DFT results

Compound, Symmetry, Case, Method, Remark, Result
NiGeO2, P1, at 2 GPa, PBEsol, -, a 4.199 Å; b 4.849 Å; length of lattice vector c 5.134 Å; crystallographic density Dx 6.460 g/cm³; average distance from each atom to its closest neighbor 1.847 Å; shortest O–neighbor distance in the first coordination shell 1.806 Å
SrAgTeI, P4/nmm, -, HSE06, -, E_form -1.14 eV atom⁻¹
MgMnMo2O8, P2, (010) plane strained biaxially by +1%, r²SCAN, -, hole effective mass (harmonic mean over directions) 1.509 m_e; largest local spin magnetic moment μ_spin 4.375 μB; E_strain 1.630 meV atom⁻¹; mean in-plane stress (negative in compression) 2.551 GPa
YCuZnIn2, I4mm, -, PET-OMat-S (machine-learned potential), -, G_VRH 26.41 GPa; Hill-averaged Young's modulus 70.45 GPa; second-order elastic constant C11 91.55 GPa; second-order elastic constant C12 56.86 GPa; second-order elastic constant C13 59.30 GPa; second-order elastic constant C33 103.8 GPa
Hf2IrPtCu2Al2, Fmm2, -, MS0, doubtful: it includes the strain energy of another functional's geometry, energy per atom referenced to the P-4m2 atomic arrangement 83.39 meV atom⁻¹
K5AgO2Se, P4/mmm, "+2% [001] uniaxial strain, lateral dimensions fixed", LDA, -, average electron effective mass 0.47 m_e
Cd5SSeTe3, R3m, +4.5% biaxial strain in the (0001) plane, PBEsol, -, average electron effective mass 0.06 m_e
ordered FrNa0.5Li0.5Se, P-4m2, "+3% [100] uniaxial strain, lateral dimensions fixed", sX-LDA, -, calculated smallest direct gap 2.144 eV; optical transition energy (median) 5.659 eV
ordered RbLiSe0.5Te0.5, P4mm, -, PBEsol, -, average electron effective mass 0.25 m_e
ScIrTiSi2, C2/m, -, PBEsol, -, E_form -0.95 eV atom⁻¹
Ta4ZrFe5, P4/mmm, at 6 GPa, WC, -, net spin moment 0.38 Bohr magnetons per atom
Ag3InP2O8, C2/m, "ε_biax = +3% in the (001) plane, all other strains zero", LDA, -, hole effective mass (harmonic mean over directions) 2.574 m_e